DFT results

the reaction Ni(EtCp)2* → Ni(cyclo[C(CHCH3)CHCHCHCH])(EtCp)* + H* on Ni/Si-terminated NiSi(111) precovered with 3.9 CH3 per nm², 1.54 nm² cell / rev-vdW-DF2 (remark: this method missed its lab check on clean surfaces' barriers; any barrier to entering the layer is left out) / energy of the activated complex relative to the reactant in the gas phase -0.61 eV
reaction IrCp(CO)2* → Ir(cyclo[CCHCHCHCH])(CO)2* + H* on Ir(211) precovered with 7.7 O per nm², 1.82 nm² cell / optB88-vdW//rev-vdW-DF2 (remark: the same calculation in rev-vdW-DF2 missed its lab check on clean surfaces' barriers; further bonds break past the saddle) / energy of the activated complex relative to the reactant in the gas phase -1.31 eV / change in transition-state energy from the clean surface, with both energies relative to the gas 2.72 eV